Simulation summary

## Ni$_2$TiAl (Fm$\bar{3}$m, #225), (110) face
r2SCAN results
remark: on (110), N next to Ti, H to Ni and Ti
r2SCAN NH$_3$* dissociation barrier: 0.85 eV
NH$_3$ dissociation TS energy (r2SCAN): -0.449 eV

## HfNb$_3$C$_4$ (R$\bar{3}$m, #166), (01$\bar{1}$8) face
r2SCAN results
remark: on (01−18), N next to Hf, H to C and Hf
r2SCAN NH$_3$* dissociation barrier: 0.99 eV
dissociative adsorption barrier of gas-phase NH$_3$ (r2SCAN): 0.04 eV
NH$_3$ dissociation TS energy (r2SCAN): 0.038 eV

## alpha-ThSi2-type LaGe2 (I41/amd), (105) surface
r2SCAN results
remark: on (105), N next to La, H to Ge and La
r2SCAN NH$_3$* dissociation barrier: 1.39 eV
dissociative adsorption barrier of gas-phase NH$_3$ (r2SCAN): 0.46 eV
r2SCAN dissociative adsorption energy of NH$_3$ (adjacent fragments): -0.44 eV
NH$_3$ dissociation TS energy (r2SCAN): 0.458 eV

## GdNiGa$_2$ (Cmcm, #63), (010) face
r2SCAN results
remark: on (010), N next to Gd, H to Ga and Gd
r2SCAN NH$_3$* dissociation barrier: 0.76 eV
NH$_3$ dissociation TS energy (r2SCAN): -0.175 eV
r2SCAN dissociative adsorption energy of NH$_3$ (adjacent fragments): -1.43 eV

## Dy$_2$Tm$_3$S$_6$ (C2/m, #12), (10$\bar{1}$) face
r2SCAN results
remark: on (10−1), N next to Tm, H to Dy and Tm
r2SCAN NH$_3$* dissociation barrier: 1.80 eV
dissociative adsorption barrier of gas-phase NH$_3$ (r2SCAN): 0.77 eV
r2SCAN dissociative adsorption energy of NH$_3$ (adjacent fragments): -0.64 eV
NH$_3$ dissociation TS energy (r2SCAN): 0.765 eV

## Sr$_2$NiCu (P6$_3$/mmc, #194), (0001) face
r2SCAN results
remark: on (0001), N next to Sr, H to Ni and Sr
r2SCAN NH$_3$* dissociation barrier: 0.92 eV
dissociative adsorption barrier of gas-phase NH$_3$ (r2SCAN): 0.37 eV
r2SCAN dissociative adsorption energy of NH$_3$ (adjacent fragments): -0.99 eV
NH$_3$ dissociation TS energy (r2SCAN): 0.365 eV

## Sc2SbS (Pnma), (013) surface
r2SCAN results
remark: on (013), N next to Sc, H to Sb and Sc
r2SCAN NH$_3$* dissociation barrier: 0.93 eV
NH$_3$ dissociation TS energy (r2SCAN): -0.241 eV

## Nb$_4$BeC$_2$ (C2/m, #12), (101) face
r2SCAN results
remark: on (101), next to Nb
r2SCAN NH$_3$* dissociation barrier: 0.54 eV
NH$_3$ dissociation TS energy (r2SCAN): -0.515 eV
r2SCAN dissociative adsorption energy of NH$_3$ (adjacent fragments): -3.39 eV